Computed values

formula, space group, theory, n-type doping limit below the CBM [eV], p-type doping limit above the VBM [eV]
Ca5Al2Sb6, #55, "the study of doping limits (r2SCAN, against HSE06's band edges)", -0.33, -0.54